- amorphous InGaZnO₄, In atom (neighbours O at 2.11, 2.13, 2.19, 2.24 and 2.32 Å; nearest metal Zn at 3.11 Å; 4.28 Å from the defect) at an O vacancy (charge +1; the missing O was bonded to 1 In, 1 Ga and 1 Zn; nearest metals Ga at 1.7 Å, Zn at 2.1 Å, In at 2.4 Å, Zn at 3.0 Å and Ga at 3.5 Å): LAK on r2SCAN geometries (remark: a learned potential made the glass; this form is never the stable one in HSE06) s-channel spin population in the atom's projector augmented-wave sphere 0.002 electrons, n_p↑ − n_p↓ within the atomic PAW sphere 0.000 electrons, d-orbital spin population in the atom's PAW sphere 0.000 electrons